Calculated properties

| Formula | Functional | Work of separation per unit area [J/m²] | Minimum interfacial distance [angstrom] | Interfacial dipole shift [eV] |
|---|---|---|---|---|
| Fm-3m LuN(100) on F-43m InP(110) | r²SCAN+rVV10 | 0.666 | 2.37 | -1.34 |